ScTiGa4 [I-4m2] was studied in DFT-r2SCAN, where its net magnetization equals 0.00 μB per atom.

Ga₆GdO₃₆Y₁₇ [Cm] was studied in DFT-r2SCAN, where its modulus of rigidity (G) equals 68 GPa and its Young's modulus equals 176 GPa.

Within DFT-r2SCAN, ThGa3 [P63/mmc] is found to have a net magnetization of 0.00 μB per atom.

AlInP₂ [Pmn2₁] (element: P) was studied in r2SCAN, initial state alone, where its mean initial-state P 2p3/2 core-level binding energy equals 127.13 eV and its largest initial-state P 2p3/2 core-level shift between any two sites equals 0.06 eV.

Within DFT-r2SCAN, a neutral N-site vacancy in HNTh [P4/nmm] (N-rich) is found to have a ΔE_f of 3.91 eV.

HfO₅Sb₂ [Pbcn] was studied in DFT-HSE06, where its formation energy from the elements equals -2.07 eV/atom.

GaInO₆Te [P321] was studied in HSEsol, where its calculated E_g (direct) equals 3.29 eV, its bandgap calculated with spin–orbit coupling (SOC) equals 3.29 eV, its mass density equals 6.90 g cm⁻³ and its energy above the convex hull of competing phases equals 19 meV per atom.

Within DFT-r2SCAN, B₂O₃ [C2/c] is found to have a formation energy from the elements of -2.51 eV/atom. In experiments on B2O3 (phase not stated), the formation enthalpy is -1272.8 kJ/mol (298 K, crystalline).

Within DFT-r2SCAN, Cu₂Nb₃Pb₂ [P4/mmm] is found to have a net magnetization of 0.00 μB per atom.

GeHf₂Sb [P6₃/mmc] was studied in DFT-r2SCAN, where its modulus of rigidity (G) equals 65 GPa and its Young's modulus equals 165 GPa.

Within DD-r2SCANH, O₁₉ScV₇ [P6₃mc] is found to have a calculated band-gap energy of 5.72 eV.

a B₄BeW₄(11-2) slab [C2/m] was studied in DFT-r2SCAN, where its surface energy equals 2.44 J/m2.

Within HSE06+D3, P₂S₂₇Ti₁₃ [R3] is found to have a net magnetization of 0.00 μB per atom.

olivine-type Mg₂Se₄Si (start: r²SCAN) was studied in GW (G0W0 from r2SCAN), where its calculated band-gap energy equals 3.85 eV.

Within DFT-r2SCAN, Be₃Co₈NaSi₅Sr₂ [P4/mmm] is found to have a mass density of 4.92 g cm⁻³, an atomisation energy per atom of 4.51 eV/atom and a N(E_F) of 0.277 per eV per atom.

Mo₃ReTi₃ [Pnma] was studied in DFT-r2SCAN, where its average formation energy E_f for a vacancy set equals 1.89 eV.

Mn₆O₃₀Si₁₁V [P1] was studied in r2SCAN+U, where its modulus of rigidity (G) equals 71 GPa and its Young's modulus equals 181 GPa.

Within DFT-r2SCAN, Ba₅KNb₈O₂₆Rb [P2/m] is found to have a calculated band-gap energy of 1.53 eV.

B₂Co₃Fe₃Te [P4₂/mcm] was studied in DFT-r2SCAN, where its mass density equals 7.71 g cm⁻³, its energy above the convex hull of competing phases equals 135 meV per atom, its atomisation energy per atom equals 4.86 eV/atom and its N(E_F) equals 0.51 per eV per atom.

Within r2SCAN+rVV10, Br₈Cd₂Sb₄Si [P3m1] is found to have an average volume per atom of 33.1 Å³ per atom.

HfIrSc₂ [Cmcm] (compare: mixture) was studied in PBEsol against the same mixture relaxed again, where its energy above the competing phase assemblage at the GGA-PBEsol level equals 99 meV per atom.

Within DFT-r2SCAN, BiCo₃Sn₂TaVZr [Cm] is found to have a formation energy from the elements of -0.21 eV/atom.

defect pyrochlore O₃TaTl was studied in DFT-HSE06, where its calculated band-gap energy equals 1.02 eV.

Within r2SCAN+rVV10, a La₄LiTe₅(110) slab [I4] is found to have a surface energy of 0.70 J/m2.

Within a fit to the RPA's screening (on r2SCAN's bands), LiAl2TaW2N6 [C2221] is found to have an inverse screening radius of 1.50 Å⁻¹.

Within r2SCAN+rVV10, CsO₃Ta [P4mm] is found to have a mass density of 6.79 g cm⁻³ and an atomisation energy per atom of 6.38 eV/atom.

LaS₃Sb [Pna2₁] was studied in DFT-HSE06, where its calculated E_g (direct) equals 2.04 eV and its bandgap calculated with spin–orbit coupling (SOC) equals 1.84 eV.

As₄₉La₄Rh₃Ru₁₂ [R-3] was studied in DFT-r2SCAN, where its average volume per atom equals 18.6 Å³ per atom.

AlFeRuV [P4/nmm] was studied in DFT-HSE06, where its calculated band-gap energy equals 0.00 eV.

Within DFT-r2SCAN, As₂Ga₂KSi₄Zr₈ [Cmmm] is found to have a formation energy from the elements of -0.96 eV/atom.

Within DFT-HSE06, Al₄Ga₂O₉ [C2/m] is found to have a calculated E_g (direct) of 5.55 eV.

Within r2SCAN+rVV10, Rb4Tl2PbHg8CdS16 [F222] is found to have an energy above the convex hull of competing phases of 42 meV per atom.